Calculated properties

Ba2LaTaO6 [R-3], Pd substituting for Ta, 1 in 4 / optB86b-vdW (remark: doubtful: it includes the strain energy of another functional's geometry) / substitution energy E_sub 10.09 eV
CaCuO2 [P4/mmm], silver incorporated on the calcium sublattice, substituted fraction x = 1/8 / PET-OMAD-S (machine-learned potential) / substitution energy E_sub 6.59 eV